N<sub>2</sub>O on Cl/Ru(0001) at an Cl precoverage of 5.9 atoms/nm², slab area 1.02 × 10⁻¹⁴ cm² per cell by optB88-vdW//rev-vdW-DF2 (remark: the same calculation in rev-vdW-DF2 missed its lab check on clean surfaces) → binding energy to the surface (negative if bound) -0.78 eV